DFT results

ordered Sc<sub>0.125</sub>Al<sub>0.875</sub>N (No. 8), titanium dopant on an aluminum site (TiAl), chemically ordered alloy, 2a site, 4 N neighbors, mean bond length 1.91 Å | r²SCAN with HSE06 band edges (remark: this method missed its lab check) | most positive thermodynamically stable charge state: 1 e | lowest stable defect charge state: -1 e
gas-phase reaction PO<sub>2</sub>⁻ → PO⁻ + O | ωB97M-V//ωB97X-D3(BJ) (remark: not checked against measurements) | ΔE<sub>diss</sub>(0 K): 7.49 eV
amorphous InGaZnO4, O atom (bonded to 2 Ga and 1 Zn; 3.50 Å from the defect) at an O vacancy holding one H (charge +1; as H on metal; the missing O was bonded to 2 In, 1 Ga and 1 Zn; nearest metals Ga at 1.7 Å, In at 2.4 Å, Zn at 2.6 Å, In at 2.8 Å and Zn at 3.2 Å) | r2SCAN (remark: such values missed their lab check; a learned potential made the glass) | ¹⁷O NMR quadrupolar coupling parameter C_Q: 5.23 MHz | η (EFG): 0.56
V_O defect in amorphous In-Ga oxide, In/Ga = 3/1, Fermi level at the conduction band edge, relative to ½O<sub>2</sub> | r2SCAN (remark: a learned potential made the glass; not checked against measurements; some of its traps are shallow in r2SCAN, and may ionise in a larger cell) | site-to-site standard deviation of the formation energy in charge state 0: 0.39 eV